DFT results

Task: estimate the LDA result for K₂SbBr₅(100) surface in C2, no. 5 (thickness t = 11.8 Å) (remark: doubtful: it includes the strain energy of another functional's geometry).
Answer: surface energy 0.2 J/m2

Q: What does r2SCAN give for a neutral vacant cobalt site (VCo) in BaCo₂P₂O₈ in R-3, no. 148 (52-atom supercell, elemental reference states)?
A: The formation energy is 0.3 eV.